Simulation summary

At the TM level, a Cd_{Al} center in AlCu2Se4Zn (No. 121) (1 out of 4) (remark: doubtful: it includes the strain energy of another functional's geometry) shows a substitution energy E_sub of 1.57 eV.
According to DFT-PBEsol, a P_{S} center (4-fold site) in AsNaS2 (No. 9) (1 out of 16) has a substitution energy E_sub of 1.78 eV.
At the r2SCAN+D4 level, S substituting for O (6-fold site) in K3NO3 (I4cm) (1 in 12) shows a substitution energy E_sub of 0.51 eV.
According to DFT (r2SCAN), a Cl_{Se} center (next to 3 Mg and 1 Zn) in MgS4Se2Zn5 (No. 156) (1 out of 6) has a substitution energy E_sub of 1.10 eV.
According to hybrid DFT (HSE06), Ta substituting for In in L12 Pt3In (Pm-3m) (1 in 8) has a substitution energy E_sub of -2.41 eV.
At the hybrid DFT (HSE06) level, a Mg_{Ti} center in CuMoTiZr (No. 216) (1 out of 8) (remark: doubtful: it includes the strain energy of another functional's geometry) shows a substitution energy E_sub of 1.04 eV.
At the DFT (r2SCAN) level, a Bi_{Te} center in ordered K0.5Na0.5CuTe (No. 164) (1 out of 8) shows a substitution energy E_sub of 1.81 eV.
At the DFT-PBEsol level, a Ge_{Al} center in C15 lanthanum dialuminide (1 out of 16) shows a substitution energy E_sub of -0.30 eV.
At the r2SCAN+SOC level, an Ag_{Nb} center in Cr3Si-type triniobium aluminide (1 out of 24) (remark: doubtful: it includes the strain energy of another functional's geometry) shows a substitution energy E_sub of 0.35 eV.
According to DFT-PBEsol, a Ba_{Cs} center in AsCsPb (No. 8) (1 out of 12) has a substitution energy E_sub of -0.39 eV.
According to DFT-PBEsol, a Ge_{Sn} center in InO4Sn (No. 119) (1 out of 5) has a substitution energy E_sub of -0.03 eV.
According to DFT (r2SCAN), a Zr_{Zn} center in gahnite (zinc aluminate) (1 out of 8) has a substitution energy E_sub of 2.13 eV.